DFT results

Formula  Space group  System  Theory  Remark  Result
TiAlV2C4  C2/m  -  DFT-PBEsol  -  density of states within about 0.2 eV of the Fermi energy 0.304 states/eV per atom; VRH shear modulus G 191.4 GPa; Young's modulus (Voigt–Reuss–Hill average) 467.5 GPa; νH 0.221; longitudinal wave speed cL in a polycrystal 10.24 km s⁻¹; S-wave velocity of the polycrystalline material 6.125 km s⁻¹
Nb6WRh  I4/mmm  -  DFT-HSE06  -  density of states within about 0.4 eV of the Fermi energy 0.572 states/eV per atom
Rh3Cu3Ag  Cmcm  -  DFT-r2SCAN  -  mean bond length at the Ag site for 12-fold coordination 2.694 Å
Mn6CN2  P-31m, no. 162  neutral nitrogen interstitial, supercell size: 27 atoms, reference: pure elements  DFT-PBEsol  -  defect formation energy 0.32 eV
Hf3V3Ag4  Amm2  -  DFT-PBEsol  -  mean atomic volume 16.9 Å³ per atom
copper oxide Cu2O3  Fdd2, no. 43  (010) surface, t_film = 8.9 Å  DFT-HSE06  -  calculated direct band gap 1.573 eV
VPd2Cu  P4/mmm  (110) surface, 9.6 Å film  DFT (LDA)  doubtful: it includes the strain energy of another functional's geometry  surface energy γ 2.24 J m-2
MnCoO4  C2/m  sheet, 3 layers  rVV10  doubtful  magnetic moment per atom 0.33 μB per atom